Computed values

Q: What does r2SCAN meta-GGA give for Pd in Fm-3m (at 300 K)?
A: The frequency below which heat is carried (50%) is 114 cm-1 and the frequency below which heat is carried (90%) is 162 cm-1.

Q: What does r2SCAN+rVV10 give for CrZr3S8 in R-3m (at 300 K)?
A: The frequency below which heat is carried (50%) is 35 cm-1 and the frequency below which heat is carried (90%) is 104 cm-1.

Task: estimate the r2SCAN meta-GGA result for tetragonal Cu4SiP8 in I4_1/a, tetragonal (at a temperature of 300 K).
Answer: frequency below which heat is carried (50%) 40 cm-1 and frequency below which heat is carried (90%) 208 cm-1

Q: What does r2SCAN meta-GGA give for monoclinic Ca2MgRuO6 in P2_1/c, monoclinic (at a temperature of 300 K)?
A: The frequency below which heat is carried (50%) is 84 cm-1 and the frequency below which heat is carried (90%) is 194 cm-1.

Task: estimate the r2SCAN+U result for NiFeGaO4 in Imma (at 300 K).
Answer: frequency below which heat is carried (50%) 73 cm-1 and frequency below which heat is carried (90%) 181 cm-1

Task: estimate the r2SCAN+U result for rhombohedral Mg2CoF6 in R3, rhombohedral (at a temperature of 600 K).
Answer: frequency below which heat is carried (50%) 64 cm-1 and frequency below which heat is carried (90%) 202 cm-1

Q: What does r2SCAN+U give for monoclinic BaMn2O4 in P2_1/m, monoclinic (at a temperature of 600 K)?
A: The frequency below which heat is carried (50%) is 120 cm-1 and the frequency below which heat is carried (90%) is 418 cm-1.

Q: What does r2SCAN meta-GGA give for tetragonal B2CS in I-42d, tetragonal (at a temperature of 600 K)?
A: The frequency below which heat is carried (50%) is 236 cm-1 and the frequency below which heat is carried (90%) is 486 cm-1.

Task: estimate the r2SCAN meta-GGA result for trigonal SrMg2N2 in P-3m1, trigonal (at a temperature of 600 K).
Answer: frequency below which heat is carried (50%) 87 cm-1 and frequency below which heat is carried (90%) 319 cm-1

Task: estimate the r2SCAN meta-GGA result for AgCrZrS4 in Imma (at 300 K).
Answer: frequency below which heat is carried (50%) 39 cm-1 and frequency below which heat is carried (90%) 149 cm-1

Q: What does r2SCAN meta-GGA give for β-NaFeO2-type lithium selenogallate (at a temperature of 300 K)?
A: The frequency below which heat is carried (50%) is 36 cm-1 and the frequency below which heat is carried (90%) is 82 cm-1.

Task: estimate the r2SCAN meta-GGA result for orthorhombic LiCrSnS4 in Imma, orthorhombic (at a temperature of 300 K).
Answer: frequency below which heat is carried (50%) 51 cm-1 and frequency below which heat is carried (90%) 146 cm-1

Q: What does r2SCAN+rVV10 give for tetragonal MgZnTe2 in I-42d, tetragonal (at a temperature of 300 K)?
A: The frequency below which heat is carried (50%) is 28 cm-1 and the frequency below which heat is carried (90%) is 65 cm-1.

Task: estimate the r2SCAN+U result for monoclinic HfV2F8 in C2/m, monoclinic (at a temperature of 600 K).
Answer: frequency below which heat is carried (50%) 52 cm-1 and frequency below which heat is carried (90%) 189 cm-1

Q: What does r2SCAN+U give for monoclinic La2MnO6 in C2/c, monoclinic (at a temperature of 600 K)?
A: The frequency below which heat is carried (50%) is 54 cm-1 and the frequency below which heat is carried (90%) is 319 cm-1.

Q: What does r2SCAN meta-GGA give for tetragonal Cu4CdZnSn2S8 in P-42m, tetragonal (at a temperature of 300 K)?
A: The frequency below which heat is carried (50%) is 33 cm-1 and the frequency below which heat is carried (90%) is 71 cm-1.